Calculated properties

crystal & case & functional & remark & result \\
\hline
Cl on O's site in amorphous In-Ga-Zn oxide (In:Ga:Zn = 5:1:6) & at an O site originally bonded to In at 2.14 Å, In at 2.20 Å, In at 2.21 Å & HISS & a learned potential made the glass; not checked against measurements; one site in one model; includes a lasting rearrangement of the glass & Fermi level, counted upwards from the conduction band minimum, at which the ion takes two electrons and parts into a neutral O vacancy and a distant ion (charge +1) 0.10 eV \\
chlorinated monoclinic HfO2(-111), with 9.2 Cl per nm² & ligand transfer Cl* + SiI(CH3)3 → I* + SiCl(CH3)3, which hands I to a top Hf atom (originally bonded to 4 O and 3 Cl), 1.31 nm² cell & r2SCAN+rVV10 & includes the strain of a crowded layer & ΔZPE of activation from the adsorbed state 0.01 eV; zero-point energy correction to the transition-state energy, relative to the separated reactants 0.03 eV; ΔZPE of adsorption before reaction 0.02 eV \\
beta-Ga$_{2}$O$_{3}$ & iron at the gallium position complexed with carbon at the oxygen position (FeGa–CO), most stable geometry for each charge state & DFT-r2SCAN & the pair may not be bound; not checked against measurements & (+1/0) level relative to the valence band maximum 2.08 eV; d(E$_{T}$ − E$_{V}$)/dp, +1/0 level 13 meV/GPa; d[E$_{C}$ − ε(+1/0)]/dP 32 meV/GPa \\
hydroxylated α-Al2O3(0001), with 15.3 bridging OH per nm² & C atom (in C4H10AlO4; bonded to 3 H and O) of the adsorbed product of the step O-AlMe(OiPr)* + O3 → O-Al(OiPr)(OOOMe)* (earlier: AlMe2(OiPr) monomer binds at O-H and loses Me as CH4), coverage 0.73 per nm² & PBEsol ΔSCF on r2SCAN+rVV10 geometries & its lab check passed, but had no case like this; the product may have lower forms & E$_{B}$(C 1s) (adsorbate-free surface E$_{vac}$ = 0, calibrated to one experimental line) 290.89 eV \\
perovskite superlattice with BaTiO$_{3}$ and BaZrO$_{3}$ layered parallel to the (110) plane & 2 and 2 cation planes in turn, stress-free, space group Pma2, pseudocubic axes a ≤ b & PBEsol on r2SCAN+rVV10 geometries & this method missed its lab check & clamped-ion permittivity ε$_{∞}$,a 5.51; optical dielectric constant along the b axis 5.51; clamped-ion dielectric constant in the c direction 5.11 \\
Si0.5Ge0.5(100)-(2×1), with one H on each dimer atom & etch step (*Ge)(*Si)(*SiH)GeF + HF(g) + H2O(g) → (*Ge)(*SiH)GeF2 + *SiH + H2O(g) (HF breaking the Ge-Si back bond, with H2O as the proton's relay), at the Ge that starts bonded to F at 1.77, Si at 2.40, Si at 2.47 and Ge at 2.44 Å, whose 2.40 Å bond breaks, 1.22 nm² cell & r2SCAN+rVV10 & this method missed its lab check on barriers; one random arrangement of the alloy & activation energy E$_{a}$ with respect to the adsorbed reactant state 1.74 eV; barrier height relative to the separated reactants 0.66 eV; transition-state energy relative to the adsorbed products 1.29 eV \\
amorphous SiO2 with 4.1 OH per nm² & band of the Si-O stretch of OH bonded to Si (mixed with the bend of OH bonded to Si; motion of the slab's own bonds; the lower in wavenumber of 2 such; one mode per cell) at the reacting site after the step O-H* + O-Ru(EtCp)* → (O)2Ru* + EtCpH (earlier: Ru(EtCp)(dmpd) binds at O-H and loses dmpd as Hdmpd; dmpd = 2,4-dimethylpentadienyl), 1.5 nm² cell & r2SCAN+rVV10 & such values missed their lab check in r2SCAN+rVV10; one small patch, and a learned potential made the glass; the product may have lower forms & band position (harmonic approximation) 843 cm^-1 \\
amorphous In-Ga oxide (In:Ga = 1:1) & Ga atom (bonded to 5 O; 3.14 Å from the defect) at an O vacancy (charge +2; the missing O was bonded to 3 In and 1 Ga; nearest metals In at 2.4 Å, In at 2.4 Å, Ga at 2.5 Å, In at 2.6 Å and Ga at 3.1 Å) & HSE06 on r2SCAN geometries & such values missed their lab check; a learned potential made the glass; includes a lasting rearrangement of the glass & C_Q(⁷¹Ga) -15.0 MHz \\
CH$_{2}$CCH$_{2}$ adsorbed on Si-terminated NiSi$_{2}$(111) precovered with 15.6 Ni per nm² & simulation cell of 1.15 nm² in the surface plane & rev-vdW-DF2 & - & minimum adsorbate–surface C–Ni distance 1.95 Å; maximum C–H bond distance in the adsorbate 1.10 Å; d_C–C of the adsorbed species 1.44 Å \\
lone Bi adatom at a step of Ag(100) whose edge runs along a close-packed row & - & r2SCAN+rVV10 & - & distance to the closest Ag atom at the foot of the step 2.90 Å; Bader charge at the foot of the step 0.05 e; magnitude of the Hirshfeld spin moment at the step's foot 0.00 μ_B \\
wz-CdS (P6_3mc) with 2.78% In substitution on the Cd sublattice, 5.5×10²⁰ cm⁻³ & non-SOC calculation, ordered array of charge-neutral dopants, undoped r2SCAN+rVV10 cell parameters & DFT-r2SCAN & not checked against measurements & band velocity renormalization v/v$_{undoped}$ at the Fermi surface (corrected for Brillouin-zone folding) 0.96; spectral weight of the band crossing E$_{F}$ after unfolding 84 %; projection of the band onto In atoms at the Fermi surface 13 %; contribution of the replaced host atom to the band at the Fermi surface before doping 1.3 % \\
amorphous oxide of In and Zn in the atomic ratio 1:3 & Zn atom (bonded to 4 O; 3.14 Å from the defect) at interstitial H (charge -1; as H on metal; nearest metals Zn at 1.6 Å, Zn at 1.9 Å, In at 2.2 Å, Zn at 3.0 Å and Zn at 3.1 Å) & DFT-r2SCAN & not checked against measurements; a learned potential made the glass; usually not the lowest form at this charge; without the cell's charged background, about 0.2 eV higher per unit of positive charge; with the core hole its sign may differ & initial-state Zn 1s core-level binding energy shift relative to the Zn average in the defect-free film -0.18 eV; initial-state chemical shift of the Zn 1s XPS binding energy from the same atom's defect-free value 0.03 eV \\